Calculated properties

- threefold-coordinated C atom (Si_3≡C•) near the interface of SiO₂ on polar 4H-SiC faces, 0.8 Å into the 4H-SiC from interface 2, the C face, (000-1), of 4H-SiC against SiO2, total charge 0, reaction: C-H + H2O → C-OH + H2: HISS + transition-state theory with a kT/h prefactor (remark: one path at one site in one model; an end point may not be fully relaxed; the reactants have a lower arrangement; not checked against measurements) log10 of the zero-point-corrected forward rate per second (at 125 °C) -67.2, log10 of the zero-point-corrected forward rate per second (at 400 °C) -34.2
- SiO2 on Si0.75Ge0.25(001) strained to Si, Si dangling bond (backed by two Si and one Ge, a centre of the Pb family) near the interface, 0.9 Å into the Si0.75Ge0.25 from interface 1, total charge 0, reaction: Si-H + HF → Si-F + H2: r2SCAN + transition-state theory with a kT/h prefactor (remark: one path at one site in one model; not checked against measurements) log10 of the zero-point-corrected forward rate per second (at 125 °C) -4.7, log10 of the zero-point-corrected forward rate per second (at 400 °C) 2.7